DFT results

formula	space group	case	theory	remark	result
wurtzite zinc oxide	P63mc	substitutional Sn impurity at the Zn site neighboring H at an interstitial site, N↑ − N↓ equivalent to 1 μB at q = +2 and 0 μB at q = +1	r²SCAN	one charge is never the lowest (negative U); the pair isn't bound at some charges	offset ΔQ of the potential energy curve minima for charge states +2 and +1 2.61 amu^½ Å; maximum displacement of any atom between the q = +2 and q = +1 geometries 0.29 Å
c-silicon	-	Al on a lattice site neighboring Al on a lattice site, N↑ − N↓ equivalent to 0 μB at q = 0 and 1 μB at q = -1	HISS	-	offset ΔQ of the potential energy curve minima for charge states 0 and -1 1.85 amu^½ Å; maximum displacement of any atom between the q = 0 and q = -1 geometries 0.23 Å